We ran r2SCAN molecular dynamics on the recoil ejection of Si from the surface of bare (100) face of Si0.5Ge0.5 reconstructed into a p(2×2) pattern of tilted dimers (kick along the outward normal to the Si atom, which has 2 Si-Ge and 1 Si-Si bonds to the surface and lies 0.90 Å below the highest atom, 1.22 nm² cell at 0 K, one trajectory after a recoil of 6.718 eV) and found that its greatest force pulling the Si back is 2.72 eV/Å, its rise of the Si at the greatest force is 0.71 Å, its angle of its flight from the normal (as the Si comes clear) is 32 degrees, its kinetic energy of its lateral motion (as the Si comes clear) is 0.06 eV, its kinetic energy of the slab (as the Si comes clear) is 0.44 eV and its largest displacement in the slab (as the Si comes clear) is 0.34 Å.
When the recoil ejection of Si from the surface of Si(100)-(2×1), with one H on each dimer atom (kick along the outward normal to the Si atom, which has 4 Si-Si bonds to the surface and lies 2.61 Å below the highest atom, 1.18 nm² cell at 0 K, one trajectory after a recoil of 12.36 eV) is calculated with r2SCAN molecular dynamics, the greatest force pulling the Si back is 5.62 eV/Å, the rise of the Si at the greatest force is 0.72 Å, the angle of its flight from the normal (as the Si comes clear) is 58 degrees, the kinetic energy of its lateral motion (as the Si comes clear) is 0.18 eV, the kinetic energy of the slab (as the Si comes clear) is 1.24 eV and the largest displacement in the slab (as the Si comes clear) is 1.46 Å.